Simulation summary

## clean tetragonal W2N(001) with the β-Mo2N structure, ordered monolayer of the thiol C8H18S (R-SH → RS* + ½ H2, R = octyl), 5.46 molecules/nm², 1 per cell
BEEF-vdW on rev-vdW-DF2 geometries results
remark: not checked against measurements
work function of the bare surface: 4.18 eV

## bare Mo(110), ordered monolayer of the thiol C11H25NS (R-SH → RS* + ½ H2, R = 11-aminoundecyl), 3.58 molecules per nm², 1 per cell
optB88-vdW on rev-vdW-DF2 geometries results
remark: not checked against measurements; noisy by about 0.05 eV
work function of the bare surface: 4.85 eV

## bare Al(111), ordered monolayer of the carboxylic acid C12H24O3 (R-COOH → RCOO* + ½ H2, R = 11-hydroxyundecyl), 4.84 molecules per nm², 1 per cell
r2SCAN+rVV10 on rev-vdW-DF2 geometries results
remark: not checked against measurements
work function of the bare surface: 4.21 eV

## bare Au(111) surface, ordered monolayer of the thiol C11H24OS (R-SH → RS* + ½ H2, R = 11-hydroxyundecyl), 4.58 molecules/nm², 1 per cell
BEEF-vdW on rev-vdW-DF2 geometries results
remark: not checked against measurements; without the herringbone reconstruction
work function of the bare surface: 5.34 eV

## bare Cu(100) surface, ordered monolayer of the thiol C6H5F9S (R-SH → RS* + ½ H2, R = 1H,1H,2H,2H-perfluorohexyl), 2.63 molecules/nm², 1 per cell
optB88-vdW on rev-vdW-DF2 geometries results
remark: not checked against measurements; noisy by about 0.05 eV
work function of the bare surface: 4.84 eV

## bare Ag(111) surface, ordered monolayer of the carboxylic acid C7H6O2 (R-COOH → RCOO* + ½ H2, R = phenyl), 3.47 molecules/nm², 1 per cell
optB88-vdW on rev-vdW-DF2 geometries results
remark: not checked against measurements; noisy by about 0.05 eV
work function of the bare surface: 4.77 eV

## bare Pt(111), ordered monolayer of the phosphonic acid C2H7O3P (R-PO(OH)2 → RPO3H* + ½ H2, R = ethyl), 4.28 molecules per nm², 2 per cell
optB88-vdW on rev-vdW-DF2 geometries results
remark: not checked against measurements; noisy by about 0.05 eV
work function of the bare surface: 5.99 eV

## bare Ir(111), ordered monolayer of the sulfonic acid C6H6O3S (R-SO3H → RSO3* + ½ H2, R = phenyl), 5.24 molecules per nm², 2 per cell
r2SCAN+rVV10 on rev-vdW-DF2 geometries results
remark: not checked against measurements
work function of the bare surface: 5.64 eV

## bare Ta(110) surface, ordered monolayer of the amine C6H7N (R-NH2 → RNH2*, R = phenyl), 5.21 molecules/nm², 2 per cell
optB88-vdW on rev-vdW-DF2 geometries results
remark: not checked against measurements; noisy by about 0.05 eV
work function of the bare surface: 4.99 eV

## uncoated beta-Mo2N(001), ordered monolayer of the thiol C6H6S (R-SH → RS* + ½ H2, R = phenyl), 3.69 molecules/nm², 2 per cell
BEEF-vdW on rev-vdW-DF2 geometries results
remark: not checked against measurements; r2SCAN+rVV10's magnetism here may be an artefact
work function of the bare surface: 4.06 eV

## bare Co(0001) surface, ordered monolayer of the carboxylic acid C12H25NO2 (R-COOH → RCOO* + ½ H2, R = 11-aminoundecyl), 3.81 molecules/nm², 1 per cell
optB88-vdW on rev-vdW-DF2 geometries results
remark: not checked against measurements; noisy by about 0.05 eV
work function of the bare surface: 5.23 eV

## bare W(110), ordered monolayer of the thiol C11H25NS (R-SH → RS* + ½ H2, R = 11-aminoundecyl), 4.04 molecules per nm², 2 per cell
optB88-vdW on rev-vdW-DF2 geometries results
remark: not checked against measurements; noisy by about 0.05 eV
work function of the bare surface: 5.07 eV

## bare Ni(111) surface, ordered monolayer of the carboxylic acid C12H24O3 (R-COOH → RCOO* + ½ H2, R = 11-hydroxyundecyl), 5.5 molecules/nm², 2 per cell
optB88-vdW on rev-vdW-DF2 geometries results
remark: not checked against measurements; noisy by about 0.05 eV
work function of the bare surface: 5.39 eV

## Ta-terminated (0001) face of θ-TaN, ordered monolayer of the carboxylic acid C13H26O2 (R-COOH → RCOO* + ½ H2, R = dodecyl), 5.38 molecules/nm², 2 per cell
rev-vdW-DF2 results
remark: not checked against measurements
work function of the bare surface: 5.32 eV

## bare (110)-oriented RuAl surface, ordered monolayer of the thiol C7H8S (R-SH → RS* + ½ H2, R = benzyl), 3.19 molecules/nm², 2 per cell
optB88-vdW on rev-vdW-DF2 geometries results
remark: not checked against measurements; r2SCAN+rVV10's magnetism here may be an artefact; noisy by about 0.05 eV
work function of the bare surface: 4.92 eV

## bare Ti(0001), ordered monolayer of the carboxylic acid C5H10O2 (R-COOH → RCOO* + ½ H2, R = butyl), 4.49 molecules per nm², 1 per cell
BEEF-vdW on rev-vdW-DF2 geometries results
remark: not checked against measurements; r2SCAN+rVV10's magnetism here may be an artefact
work function of the bare surface: 4.53 eV

## bare Rh(111), ordered monolayer of the alkyne C12H5F17 (R-C≡CH → RCC* + ½ H2, R = 1H,1H,2H,2H-perfluorodecyl), 2.3 molecules per nm², 1 per cell
optB88-vdW on rev-vdW-DF2 geometries results
remark: not checked against measurements; noisy by about 0.05 eV
work function of the bare surface: 5.47 eV